Task: estimate the HISS result for a defect-free Si-O bonding site near the interface of an a-SiO$_{2}$ film on a-InGaZnO$_{4}$ (model 2) (2.1 Å into the amorphous SiO2 from interface 1, total charge 0, reaction: Si-O + a free H atom → Si• + H-O) (remark: one path at one site in one model; an end point may not be fully relaxed; the path dips below its start; the path dips below its end; not checked against measurements).
Answer: reaction energy (negative = exothermic) 0.45 eV